First-principles data

Formula, Case, Method, Remark, Result
"free-standing HfO2 slab (parent phase: polar orthorhombic Pca21, orientation: (111), cation layers: 5)", "polar axis [001], H2O-covered surfaces (4 H2O/45 Å² each)", r²SCAN+rVV10, not checked against measurements, ⟨dM–O⟩ for μ_3-O at the positive polar surface 2.10 Å; mean Bader charge qB of μ_3-O at the surface on the positive side of the polarization -1.32 e; ⟨dM–O⟩ for μ_4-O at the positive polar surface 2.18 Å; mean Bader charge qB of μ_4-O at the surface on the positive side of the polarization -1.34 e; mean M–(μ_1-OH) distance on the P+ side 2.13 Å; mean Bader charge on OH bonded to 1 cation at the positive polar face -0.71 e
"free-standing ZrO2 slab (parent phase: polar orthorhombic Pca21, orientation: (100), cation layers: 6)", "peroxide-type oxygen adsorption on both sides, 2 O per side per 26 Å² cell, polar c-axis", r²SCAN+rVV10, not checked against measurements, average metal–oxygen bond distance for surface O bonded to 3 cations 2.10 Å; mean net Bader charge of surface O coordinated to 3 metal atoms -1.32 e; average metal–oxygen bond distance for surface O bonded to 4 cations 2.23 Å; mean net Bader charge of surface O coordinated to 4 metal atoms -1.36 e; mean bond length of peroxide O bound to 1 cation (at the surface) 2.02 Å; mean Bader charge of peroxide O bound to 1 cation (at the surface) -0.48 e
a free-standing (111) film of 5 cation layers cut from polar orthorhombic (Pca21) Hf0.5Zr0.5O2, "polar axis c, Hf and Zr in alternate planes, with 3 H2O taken up on each face per 45 Å² cell", r²SCAN+rVV10, not checked against measurements, ⟨dM–O⟩ for μ_3-O at the positive polar surface 2.12 Å; mean Bader charge qB of μ_3-O at the surface on the positive side of the polarization -1.32 e; ⟨dM–O⟩ for μ_4-O at the positive polar surface 2.20 Å; mean Bader charge qB of μ_4-O at the surface on the positive side of the polarization -1.35 e; mean M–(μ_1-OH) distance on the P+ side 2.09 Å; mean Bader charge on OH bonded to 1 cation at the positive polar face -0.69 e
isolated ZnO(11-20) slab of 10 cation planes built from the P6_3mc wurtzite phase, H2O uptake: 2 per 29 Å² per face, r²SCAN+rVV10, not checked against measurements; sensitive to the arrangement of H, "average M–O_3c bond length at the lower-vacuum-level surface 1.93 Å; avg. O Bader charge (bound to 3 cations, lower-E_vac face) -1.27 e; average bond length of OH bonded to 1 cation on the surface with the lower vacuum level 1.95 Å; average OH Bader charge on the termination with the lower vacuum level (species bound to 1 cation) -0.67 e; ⟨d(OH–cation)⟩ for OH shared by 3 cations (lower-vacuum-level surface) 2.04 Å; mean net charge per OH from Bader analysis (bound to 3 cations, lower-vacuum-level face) -0.66 e"